First-principles data

YCo6Ga6 in Immm was studied in r²SCAN, where its Bader partial charge averaged over Y sites equals 1.65 e, its Bader partial charge averaged over Co sites equals -0.22 e and its Bader partial charge averaged over Ga sites equals -0.06 e.
BCo3La in Imma, No. 74 was studied in r²SCAN, where its Bader partial charge averaged over La sites equals 1.46 e, its Bader partial charge averaged over Co sites equals -0.26 e and its Bader partial charge averaged over B sites equals -0.68 e.